Calculated properties

We ran r2SCAN on a Si dangling bond (backed by three Si, a centre of the Pb family) near the interface of SiO2 on Si(110) (0.9 Å into the Si from interface 1, total charge 0, reaction: Si• + NH3 → Si-NH2 + H) (remark: one path at one site in one model; the released atom ends up bonded, not free; an end point may not be fully relaxed; more than one step, with one saddle converged; the path dips below its start; not checked against measurements) and found that its ETS − EIS is 0.81 eV.